Computed values

We ran PBEsol on the band of the Si-O stretch of OH bonded to Si (mixed with the motion of the slab's own bonds; 4 modes per cell) at the reacting site after the step In-O-H* + HfCl4 → In-O-HfCl3* + HCl (earlier: InMe3 binds at O-H and loses Me as CH4, then H2O replaces the grafted group's Me with OH, releasing CH4 (twice)) on α-cristobalite SiO2(101) surface with 4.9 single silanol groups per nm² (supercell cross-section 1.6 nm²) (remark: not checked against measurements; another conformer than in r2SCAN+rVV10; the product may have lower forms) and found that its infrared intensity (per cell, field normal to the surface) is 85 km/mol.